[DFT-HSE06] ferroelectric orthorhombic HfO₂, C dopant on an O site next to a missing O atom (C_O–V_O), charge +1, spin 1/2, on the O site with 4 Hf at a mean 2.18 Å and the O site with 4 Hf at a mean 2.18 Å, about C1 symmetry, nucleus: O with 3 Hf at 2.02 to 2.21 Å, 2.51 Å from the atom with the most spin (remark: this charge is never the stable one; the electron may be partly the host's own): a_iso(¹⁷O) = -41.3 MHz, anisotropic part b of the ¹⁷O hyperfine interaction (A∥ = a_iso + 2b) = -12.1 MHz, ¹⁷O quadrupole coupling constant = 2.00 MHz, asymmetry parameter of the electric-field-gradient (EFG) tensor = 0.14, net spin within the atom's Voronoi cell = 0.077 electrons, s contribution to the site's PAW-sphere spin magnetisation = 0.005 electrons
[r2SCAN on HSE06 geometries] m-O₂Zr, N dopant on an O site next to a Ti dopant on a Zr site (N_O–Ti_Zr), charge +2, spin 1/2, on the O site with 3 Zr at a mean 2.09 Å, about C1 symmetry, nucleus: O with 1 N at 1.36 Å, 2 Zr at 2.26 to 2.28 Å and 1 Ti at 2.28 Å, 1.36 Å from the atom with the most spin (remark: in a test radical the isotropic part was over 25% off the all-electron value): a_iso(¹⁷O) = -22.1 MHz, anisotropic part b of the ¹⁷O hyperfine interaction (A∥ = a_iso + 2b) = -20.4 MHz
[DFT-HSE06] α-Al₂O₃, Hg dopant on an Al site (Hg_Al), charge +2, spin 1/2, about C1 symmetry, nucleus: O with 4 Al at 1.86 to 1.98 Å, 2.53 Å from the atom with the most spin: a_iso(¹⁷O) = -7.27 MHz, anisotropic part b of the ¹⁷O hyperfine interaction (A∥ = a_iso + 2b) = -7.81 MHz, ¹⁷O quadrupole coupling constant = 1.97 MHz, asymmetry parameter of the electric-field-gradient (EFG) tensor = 0.60, net spin within the atom's Voronoi cell = 0.044 electrons, s contribution to the site's PAW-sphere spin magnetisation = 0.001 electrons